When a Zn atom (neighbours O at 1.87 and 1.95 Å; H at 1.96 Å; nearest metal Ga at 2.54 Å; 1.85 Å from the defect) at an O vacancy holding one H (charge 0; as H on metal; the missing O was bonded to 1 Ga and 2 Zn; nearest metals Zn at 1.9 Å, Ga at 1.9 Å, Zn at 2.2 Å, Ga at 2.8 Å and Zn at 2.9 Å) in InGaZnO4 in the amorphous state is calculated with LAK on r2SCAN geometries (remark: not checked against measurements; a learned potential made the glass; the structure isn't a minimum in HSE06; the isotropic part lacks core polarization; this form is never the stable one in HSE06), the isotropic ⁶⁷Zn hyperfine coupling constant is 310 MHz, the smallest-magnitude ⁶⁷Zn A-tensor principal component is 294 MHz, the ⁶⁷Zn hyperfine principal value (intermediate in magnitude) is 299 MHz and the ⁶⁷Zn hyperfine principal value (largest in magnitude) is 338 MHz.